Calculated properties

Calculations on substitutional Sn on the Ge site in cubic Sc4Ge3 [I-43d] (doped with 16.7% tin) with r2SCAN yield a length of lattice vector a of 8.342 Å, a mean distance between the dopant and its 8 nearest neighbours of 2.960 Å and a volumetric strain based on volume per atom of 3.161 %. Calculations on monoclinic Rb2Cd2OSe2 [C2/m] with PBEsol yield an electron effective mass of 0.19 m0. With MS1, we obtain for La substituting for Y in ThSi2-type YSi2 [I41/amd] (1 in 10) a substitution energy of -0.29 eV. With r2SCAN, we obtain for a (11-20) slab of rhombohedral ZrNb2CrC4 [R3m] (4.7 Å thick) (remark: doubtful) an electron work function of 3.91 eV. With LDA, we obtain for a (100) slab of monoclinic ordered PbSnSe0.5Te1.5 [C2/m] (21.8 Å thick) a calculated minimum vertical band gap of 0.429 eV. Calculations on MnCoCuAl [F-43m] with r2SCAN yield an electronic density of states near the Fermi level (within about 0.4 eV) of 0.455 states/eV per atom, a spin polarization P close to the Fermi level of -35.23 % and a maximum local spin moment of 3.520 Bohr magnetons. With LDA, we obtain for the neutral N self-interstitial in rhombohedral Hf4ZrC4N [R3m] (supercell size: 40 atoms, reference: pure elements) (remark: doubtful: it includes the strain energy of another functional's geometry) a formation energy E_f of 1.42 eV. Calculations on the (001) surface of β-FeB [Pnma] (4.0 Å film) with PBEsol yield an average nearest-neighbour interatomic distance of 1.867 Å, a film thickness (nucleus to nucleus) of 2.860 Å and a shortest nearest-neighbor distance of 1.678 Å. With r2SCAN, we obtain for As substituting for S (next to 5 Pb and 1 Sn) in Pb4SnS5 [C2/m] (1 in 15) (remark: doubtful) a substitution energy of 1.23 eV. Calculations on the neutral Co self-interstitial in monoclinic NbCo2Te3 [P21/m] (24-atom supercell) with rVV10 yield an electronic density of states near the Fermi level (within about 0.4 eV) of 0.827 states/eV per atom, a spin polarization P close to the Fermi level of -39.54 %, a M_tot per cell of 9.454 Bohr magnetons and a maximum local spin moment of 1.706 Bohr magnetons. Calculations on a (101) slab of tetragonal Nb2Cu [I4/mcm] (3.8 Å thick) with r2SCAN yield a surface energy of 2.23 J m⁻². Calculations on a (11-20) slab of rhombohedral CdInSbS [R3m] (8.8 Å thick) with TM (remark: doubtful: it includes the strain energy of another functional's geometry) yield a surface energy of 0.33 J m⁻².